Calculations on CrMg2MnTe4 in C2 with r²SCAN+rVV10 (remark: the magnetic order is undecided) yield a magnetic moment of 0.12 μB per atom. With PBEsol, we obtain for BaLi2P3Pt3 in P-6m2 (wavelength: 532, thickness: 10) a lowest plasma energy ħω_p over all polarisations of 3.88 eV, an intermediate-to-maximum principal plasma frequency ratio of 1, a reflectivity R(λ = 532 nm) of 48 %, a −ε′/ε″ (532 nm) of 0.20, a CIELAB L* of 78 and an a* (CIE 1976 L*a*b*) of 5.